DFT-r2SCAN run on Zn₄Pt₅Co (P4/mmm, no. 123) finished: states at Fermi level with spin-orbit coupling = 0.32 per eV per atom, cohesive energy with spin-orbit coupling = 4.12 eV/atom
DFT-r2SCAN run on AlTiHf₂N (P4/mmm, no. 123) finished: states at Fermi level with spin-orbit coupling = 0.32 per eV per atom, cohesive energy with spin-orbit coupling = 5.97 eV/atom
DFT-r2SCAN run on BiTb₂O₂ (I4/mmm, no. 139) finished: states at Fermi level with spin-orbit coupling = 0.10 per eV per atom
r²SCAN+U run on AmMn₄LaCa₂O₁₂ (Pm, no. 6) finished: states at Fermi level with spin-orbit coupling = 0.27 per eV per atom